First-principles data

crystal & symmetry & system & functional & remark & result \\
\hline
zinc-blende gallium(III) antimonide & #216 & oxygen interstitial, in the lowest form on its migration path & r2SCAN meta-GGA & not checked against measurements & relaxation volume (charge 0) 14.5 Å³ \\
amorphous In-Zn oxide (In:Zn = 1:1) & - & O atom (neighbours Zn at 1.93 Å (which has 4 O), Zn at 1.97 Å (4 O), In at 2.09 Å (5 O); 2.53 Å from the defect) at interstitial H (charge 0; as H on metal; nearest metals Zn at 1.7 Å, In at 2.2 Å, Zn at 2.3 Å, In at 2.6 Å and Zn at 2.9 Å) & LAK on r2SCAN geometries & a learned potential made the glass; the structure isn't a minimum in HSE06; this form is never the stable one in HSE06 & net s spin on the atom (in its PAW sphere) 0.003 electrons; net p spin on the atom (in its PAW sphere) 0.103 electrons \\
wurtzite ZnO & P63mc & C on O's site, charge -1, Cs symmetry, local vibrational mode: the 3rd highest of 3 & r2SCAN meta-GGA & its lab check passed, but had no case like this; may lie within the host's longitudinal optical band & harmonic wavenumber 590 cm-1 \\
[Sr(H2PO4)(H2O)7]⁺ cation in water & - & square antiprismatic, singlet, ligand bound by 1 phosphoryl O, protonated at phosphoryl O ×2; ligand, in any protonation state: phosphate & B3LYP-D4/C-PCM with no outer waters & - & O-H bond length of the most positive H 0.972 Å; zero-point energy 532.3 kJ/mol; coordination number of Sr 8 \\
F at the Σ3 (112)[1-10] symmetric tilt grain boundary of bcc W & - & one solute atom per 0.74 nm² & DFT (PBEsol) & only its sign in r2SCAN was checked against measurements & Rice-Wang change in the work of separation per solute atom (negative if embrittling) (solute left where the cleavage finds it) -4.76 eV \\
Si(001) 2×1 surface, H-terminated away from the reaction site, with one C atom immediately beneath the site & - & reaction Ge2H6(g) → GeH3* + GeH3* (dissociative adsorption) at the two atoms of one dimer (bare Si and bare Si), 2.36 nm² cell & transition-state theory on HSE06-D3(BJ)//r2SCAN+rVV10 & r2SCAN+rVV10 missed its lab check on barriers; a lower path may exist & log10 of the rate constant of crossing the barrier in s⁻¹ (from the adsorbed state, 800 °C) 8.7; log10 of the rate constant of crossing the barrier in s⁻¹ (from the adsorbed state, 1000 °C) 9.2 \\
isolated neutral Zn–In diatomic system & - & lowest electronic state found, head-on collision, by centre-of-mass energy & scalar-relativistic LDA & not checked against measurements & distance of closest approach (at 1 eV) 2.038 Å; distance of closest approach (at 3 eV) 1.870 Å; distance of closest approach (at 10 eV) 1.623 Å; distance of closest approach (at 30 eV) 1.375 Å; distance of closest approach (at 100 eV) 1.108 Å; distance of closest approach (at 300 eV) 0.870 Å \\
hydrogenated amorphous silicon-carbon alloy (a-SiC:H) with 42 at.% H (model composition Si40C44H60) & - & reaction Si-Si + NH3 → Si-NH2 + H-Si of one molecule with one Si-Si bond, at one 2.33 Å bond picked as typical, with the attacked Si bonded to 1 H, 1 C and 2 Si, and the leaving Si to 3 C and 1 Si at angles of 99°, 103° and 114° to the bond & transition-state theory on r2SCAN+rVV10 & not checked against measurements; the glass is a bond-switching model; other bonds change too; no tunnelling or back reaction & log10 of the prefactor in s⁻¹ (including the zero-point term, 25 °C) 13.5; log10 of the rate constant in s⁻¹ (once the molecule is beside the bond, 400 °C) -0.5; log10 of the rate per bond in s⁻¹ (in equilibrium with the gas at 1 bar, 400 °C) -15.4; log10 of the prefactor in s⁻¹ (including the zero-point term, 400 °C) 12.2; log10 of the rate constant in s⁻¹ (once the molecule is beside the bond, 900 °C) 4.5; log10 of the rate per bond in s⁻¹ (in equilibrium with the gas at 1 bar, 900 °C) -6.5 \\
slab model of the orthorhombic Pca21 HfO2 (111) surface (free-standing, 5 cation layers) & - & polar axis c, bare & PBEsol on r2SCAN+rVV10 geometries & not checked against measurements & energy of the crystal that it was cut from relative to the bulk monoclinic (P21/c) phase 60.0 meV per cation; vacuum level at the polarization's positive face minus that at its negative face -2.02 eV \\
a-InGaZnO4 model prepared by cooling at 3 K/ps & - & O atom (bonded to 2 In and 1 Ga; 3.82 Å from the defect) at an O vacancy (charge +2; the missing O was bonded to 1 Ga and 2 Zn; nearest metals Ga at 2.0 Å, Zn at 2.1 Å, Zn at 2.7 Å, Ga at 3.1 Å and Ga at 3.1 Å) & LAK on r2SCAN geometries & such values missed their lab check; a learned potential made the glass; the structure isn't a minimum in HSE06; includes a lasting rearrangement of the glass & quadrupole coupling C_Q of ¹⁷O 4.42 MHz \\
gallium zinc oxide (amorphous, 5 Ga per 1 Zn) & - & O atom (bonded to 3 Ga at 1.81 to 1.90 Å), defect-free, quenched sample 1 & r2SCAN meta-GGA & such values missed their lab check; a learned potential made the glass & quadrupole coupling C_Q of ¹⁷O 5.56 MHz; field-gradient asymmetry η 0.65 \\
SiH2 on Si-terminated NiSi2(111) & - & - & rev-vdW-DF2 & - & shortest bond from adsorbate Si to surface Ni 2.37 Å; shortest bond from adsorbate Si to surface Si 2.45 Å; longest Si-H bond length within the adsorbate 1.50 Å \\
bare Cu(111) & - & surface Cu atom (bonded to 9 Cu, and to O of the adsorbate; 0.1 Å above the adsorbate-free surface's top heavy atom) beside intact adsorbed H2O2, coverage 1.14 per nm² & r2SCAN ΔSCF on r2SCAN+rVV10 geometries & at best metastable, as a reacted form is lower & core-level Cu 2p3/2 binding energy (from the Fermi level, calibrated to one measured line) 932.45 eV; core-level Cu 2p3/2 binding-energy shift (relative to the substrate's own line) -0.35 eV; initial-state part of the Cu 2p3/2 shift (relative to the substrate's own line) -0.34 eV; final-state (screening) part of the Cu 2p3/2 shift (relative to the substrate's own line) -0.01 eV \\
wurtzite gallium mononitride & - & complex formed by a hydrogen interstitial and a nitrogen vacancy defect, charge +1, spin 1/2, about Cs symmetry, nucleus: Ga with 1 H at 1.79 Å and 3 N at 1.90 to 1.91 Å, 3.46 Å from the atom with the most spin & PBEsol on HSE06 geometries & this charge is never the stable one; the isotropic part lacks core polarization & isotropic ⁶⁹Ga hyperfine coupling a 112 MHz; axial ⁶⁹Ga hyperfine coupling b (A∥ = a + 2b) 9.19 MHz \\
the reaction Ir(CH2CHCH2)(CO)3(g) + 2 Al(CH3)2Cl(g) → IrAl(s) + Al(CH3)Cl2(g) + CH3CHCH2(g) + 3/2 C2H2(g) + 3 CO(g) + 5/2 H2(g) & - & - & RPBE//rev-vdW-DF2 & this method missed its lab check, putting depositions too far uphill & electronic reaction energy 4.31 eV; reaction free energy with each gas at 1 bar (200 °C) 0.10 eV; reaction free energy with each gas at 1 bar (300 °C) -0.64 eV; reaction free energy with each gas at 1 bar (400 °C) -1.38 eV \\
Ru(acac)3 adsorbed on Ru(0001) precovered with 1.3 acac per nm² & - & 1.59 nm² cell, acac: acetylacetonate & optB88-vdW//rev-vdW-DF2 & the same calculation in rev-vdW-DF2 missed its lab check on clean surfaces & adsorption energy (negative if bound) -2.41 eV; change in adsorption energy from the clean surface (positive if weaker) 0.67 eV \\
aluminium & #225 & oxygen interstitial migration & RPBE on rescaled r2SCAN geometries & the same calculation in r2SCAN missed its lab check on diffusivities & migration barrier for diffusion in three dimensions (without zero-point energy) 1.05 eV; migration barrier for diffusion in three dimensions (with zero-point energy from r2SCAN) 1.02 eV \\
H interstitial in amorphous In-Ga-O (In:Ga = 3:1) & - & 180-atom sample no. 1 & r2SCAN + transition-state theory & a learned potential made the glass; the activation energy is too high, to judge by measurements & activation energy of the defect's diffusivity (charge +1, 100 to 400 °C) 1.34 eV; log10 of the diffusivity's Arrhenius prefactor in cm²/s (charge +1, 100 to 400 °C) -0.9 \\
α-AlF3(01-12) + 1 AlF3 & - & ligand transfer F* + SiCl2(CH3)2 → Cl* + SiFCl(CH3)2, which hands Cl to the added Al atom (originally bonded to 5 F), 1.92 nm² cell & ωB97M-V//r2SCAN+rVV10 & not checked against measurements & adsorption energy before reaction (negative if bound) -0.95 eV; reaction energy (from the separated reactants to the separated products) -0.17 eV; reaction energy (from the separated reactants to the adsorbed products, before desorption) -1.55 eV; desorption energy of the gaseous product 1.38 eV \\
all-amorphous ZrO2-on-Al2O3 stack & - & O atom (bonded to 3 Al at 1.80 to 1.94 Å; 2.4 Å from the defect's centre; 2.7 Å into the amorphous Al2O3 from the interface) at an O vacancy (charge 0; 3.1 Å into the amorphous Al2O3 from the interface) in a stack & HSE06 ΔSCF & atoms' shifts narrowly missed their lab check; one small model of the interface; includes a wider rearrangement of the stack & core-level O 1s binding-energy shift (relative to the same atom without the defect) -0.10 eV \\
non-crystalline SiO2 carrying 4.1 OH per nm² of surface & - & N atom (in C11H24HfN3; bonded to H, 2 C and Hf; donating an H bond to O) of reacted HfCp(NMe2)3 (turned into C11H24HfN3 (with H from the slab, on O)), coverage 0.69 per nm² & r2SCAN ΔSCF on r2SCAN+rVV10 geometries & its lab check passed, but had no case like this; one small patch, and a learned potential made the glass; the surface is metastable, as it has a lower form; other products may be lower & core-level N 1s binding energy (from the vacuum level of the adsorbate-free surface, calibrated to one measured line) 405.05 eV \\
CH2OH* → HCHO* + H* on the Al-terminated RuAl(100) surface & - & - & optB88-vdW//rev-vdW-DF2 & the same calculation in rev-vdW-DF2 missed its lab check & activation barrier from the adsorbed reactant 0.57 eV \\
bixbyite In2O3 & Ia-3 & N on O's site next to interstitial F, charge -1, spin 1/2, about C1 symmetry, nucleus: In with 5 O at 2.11 to 2.24 Å and 1 N at 2.19 Å, 2.19 Å from the atom with the most spin & PBEsol on HSE06 geometries & a lower, rearranged state exists; the isotropic part lacks core polarization & isotropic ¹¹⁵In hyperfine coupling a -158 MHz; axial ¹¹⁵In hyperfine coupling b (A∥ = a + 2b) -1.49 MHz \\
amorphous InGaZnO_x (In/Ga/Zn molar ratio 2/1/1) & - & In atom (bonded to 6 O; 2.99 Å from the defect) at interstitial H (charge +1; as a hydroxyl; nearest metals In at 2.4 Å, In at 2.5 Å, Ga at 2.6 Å, In at 2.8 Å and In at 3.0 Å) & r2SCAN meta-GGA & not checked against measurements; a learned potential made the glass; without the cell's charged background, about 0.2 eV higher per unit of positive charge; with the core hole its sign may differ & initial-state In 1s binding-energy shift (relative to its element's mean in the defect-free film) 0.18 eV; initial-state In 1s binding-energy shift (relative to the same atom without the defect) 0.08 eV \\